First-principles data

r2SCAN gives MgGa3Ru4B8O24 (R-3) a shear modulus of elasticity of 101 GPa and a Young's modulus of 260 GPa. r2SCAN predicts that MgNa2O2 (Immm) has a shear modulus of elasticity of 32 GPa and a Young's modulus of 81 GPa. r2SCAN+rVV10 predicts that a (10-11) slab of La2BaGeSe2 (P-3m1) has an E_surf of 0.84 J/m2. r2SCAN predicts that Co4NaSi2 (P4/nmm) has a D_calc of 5.51 g cm⁻³, an energy relative to competing phases of 99 meV/atom, an E_coh per atom of 4.36 eV atom⁻¹ and a density of states at the Fermi level of 0.50 per eV per atom. r2SCAN gives a (10-11) slab of Re3VZr2 (R-3m) an E_surf of 3.10 J/m2. r2SCAN predicts that GaSc2ZnCuO6 (P2/m) has a net magnetization of 0.00 μB per atom. r2SCAN gives a (010) slab of Rh2AgF7 (Imma) an E_surf of 0.68 J/m2. r2SCAN predicts that Ti2LiSiO2 (P63/mmc) has a D_calc of 4.17 g cm⁻³, an energy relative to competing phases of 102 meV/atom, an E_coh per atom of 5.63 eV atom⁻¹ and a density of states at the Fermi level of 0.29 per eV per atom.